Calculations on Pd7Pt6Cu19 (R-3m) with DFT-r2SCAN yield a net magnetic moment of 0.00 μB per atom.
With r2SCAN+rVV10, we obtain for ScFeGeSe$_5$ (R3m, #160) (remark: the magnetic order is undecided) a net magnetic moment of 0.00 μB per atom.
Calculations on Zn$_6$O$_5$ (P$\bar{1}$, #2) with DFT-r2SCAN yield a net magnetic moment of 0.00 μB per atom.
Calculations on Mo$_4$MnCoNiB$_7$N$_7$Se$_2$S$_6$Cl$_6$ (P$\bar{3}$, #147) with r2SCAN+rVV10 yield a net magnetic moment of 0.00 μB per atom.
Calculations on Ag$_4$BaO$_3$ (Pbcn, #60) with DFT-r2SCAN yield a net magnetic moment of 0.00 μB per atom.
With DFT-r2SCAN, we obtain for Ba3MnIr3O14 (Cm) a net magnetic moment of 0.00 μB per atom.
Calculations on PdNi$_2$Fe$_2$As$_4$ (Cm, #8) with r2SCAN+rVV10 (remark: the magnetic order is undecided) yield a net magnetic moment of 0.58 μB per atom.
With DFT-r2SCAN, we obtain for MnCoSrN$_2$ (Cmcm, #63) a net magnetic moment of 0.00 μB per atom.
With DFT-r2SCAN, we obtain for Fe$_2$MgSr (Cmcm, #63) (remark: the magnetic order is undecided) a net magnetic moment of 0.00 μB per atom.
With DFT-r2SCAN, we obtain for CoFe$_2$Nb$_3$B (Fd$\bar{3}$m, #227) a net magnetic moment of 0.86 μB per atom.
With DFT-r2SCAN, we obtain for AlZr$_6$Ge (C2, #5) a net magnetic moment of 0.00 μB per atom.
With r2SCAN+rVV10, we obtain for Ag$_3$Co$_3$Sb$_4$ (I$\bar{4}$3d, #220) a net magnetic moment of 0.27 μB per atom.